{"compound": "(100) t-HfO₂ surface", "system": "12.6 Å slab", "method": "GGA-PBE", "ionization energy [eV]": 5.47}
{"compound": "In2GaAl2P5", "space_group": "Cm", "system": "(010) surface, 6.0 Å film", "method": "GGA-PBE", "ionization energy [eV]": 5.46}
{"compound": "CuGaPCl", "space_group": "R3m", "system": "(11-20) surface, 7.7 Å film", "method": "RPBE", "ionization energy [eV]": 5.36}
{"compound": "HfTiO4", "space_group": "I-4m2", "system": "(100) surface, 5.8 Å film", "method": "HSE03", "remark": "doubtful: the cells may differ in a second way, such as a distortion that only some of them made, so their differences needn't come from the stated change", "ionization energy [eV]": 7.49}
{"compound": "(11-20) CdMgSSe surface", "space_group": "#156", "system": "8.3 Å slab", "method": "GGA-PBE", "ionization energy [eV]": 6.34}
{"compound": "(10-10) wurtzite BP surface", "system": "8.3 Å slab", "method": "PBE+D4", "ionization energy [eV]": 5.24}
{"compound": "S₄Se₂Sn₃", "space_group": "#8", "system": "sheet, 1L", "method": "PBE+D3(BJ)", "remark": "doubtful", "ionization energy [eV]": 6.10}
{"compound": "lautite (AsCuS)", "system": "(010) surface plane, 3.8 Å slab", "method": "GGA-PBEsol", "ionization energy [eV]": 5.03}
{"compound": "(100) AlAsGa₂Sb₂ surface", "space_group": "#44", "system": "4.3 Å slab", "method": "PBE+D3(BJ)", "ionization energy [eV]": 4.95}
{"compound": "AgAlCl4", "space_group": "C2/m", "system": "sheet, 4 layers", "method": "LDA", "ionization energy [eV]": 6.62}
{"compound": "(11-20) ordered Cs₀.₅Rb₀.₅H surface", "space_group": "#166", "system": "4.4 Å slab", "method": "HSE06@PBE", "ionization energy [eV]": 3.92}
{"compound": "InN", "system": "(10-10) film, about 12 Å thick", "method": "r²SCAN", "ionization energy [eV]": 5.26}
{"compound": "Cl₄PdPt", "system": "sheet", "method": "LDA", "remark": "doubtful", "ionization energy [eV]": 6.50}
{"compound": "(100) Br₃CsSr surface", "space_group": "#62", "system": "4.2 Å slab", "method": "PBE+D4", "ionization energy [eV]": 6.09}
{"compound": "(11-20) As₂BeGe surface", "space_group": "#160", "system": "9.7 Å slab", "method": "GGA-PBE", "ionization energy [eV]": 5.03}
{"compound": "(110) fluorite-type Cl₂Sr surface", "system": "17.1 Å slab", "method": "HSE06@PBE", "ionization energy [eV]": 7.15}
{"compound": "(110) S₂Sn surface", "space_group": "#122", "system": "10.9 Å slab", "method": "GGA-PBE", "ionization energy [eV]": 6.57, "experiment": "S2Sn (P-3m1): ionisation energy 6.54 eV"}
{"compound": "CdI2-type I₂Mg", "system": "sheet, 1L", "method": "HSE06+D3(BJ)", "ionization energy [eV]": 7.03}
{"compound": "(10-10) InO₃Sc surface", "space_group": "#194", "system": "6.0 Å slab", "method": "LDA", "ionization energy [eV]": 6.44}
{"compound": "(110) zinc blende GaN surface", "space_group": "#216", "system": "7.9 Å slab", "method": "GGA-PBEsol", "ionization energy [eV]": 5.79, "experiment": "GaN (P63mc): ionisation energy 7.5 eV (p-type; sum of electron affinity and band gap)"}
{"compound": "β-CdH₂O₂", "system": "sheet, 3-layer", "method": "rev-vdW-DF2", "ionization energy [eV]": 4.49}
{"compound": "(11-20) CdHgSSe surface", "space_group": "#160", "system": "6.4 Å slab", "method": "revPBE+D3(BJ)", "ionization energy [eV]": 5.48}
{"compound": "(010) H-BLaO₃ surface", "space_group": "#11", "system": "7.7 Å slab", "method": "LDA", "ionization energy [eV]": 6.44}
{"compound": "(0001) O₃Sc₂ surface", "space_group": "#167", "system": "7.1 Å slab", "method": "GGA-PBEsol", "ionization energy [eV]": 8.38}